DFT results

When CsCrSe3 in P-1 is calculated with HSE, the computed band gap is 0.8 eV.

We ran HSE on Cs2CrCl2F4 in I4/mmm and found that its computed band gap is 2.4 eV.

We ran GW (G₀W₀@r2SCAN) on beta-GaSe in P63/mmc and found that its computed band gap is 2.2 eV. In experiments on it, the band gap is 2.04 eV (hexagonal).

When C8H8Br2O in P2_1 is calculated with HSE, the computed band gap is 4.6 eV.

When NaBrO2·3H2O in P-1 is calculated with HSE, the computed band gap is 3.9 eV.

When Rb3DyTa2O8 in P-3m1 is calculated with HSE (remark: 4f levels left out), the computed band gap is 5.9 eV.

We ran HSE on Rb3ThPu2Te6 in C2/m and found that its computed band gap is 0.1 eV.

We ran HSE on Tl2U3O8(IO3)4 in P-1 and found that its computed band gap is 3.7 eV.

When Na2CaHfS4 in P2/m is calculated with r²SCAN, the computed band gap is 1.6 eV.

When Cs2DyTmSe4 in P2/m is calculated with HSE (remark: 4f levels left out), the computed band gap is 2.6 eV.

We ran r²SCAN on Ba3Pd6In5 in Immm and found that its computed band gap is 0.0 eV.

When Sr3Pt4Al4 in Cmcm is calculated with r²SCAN, the computed band gap is 0.0 eV.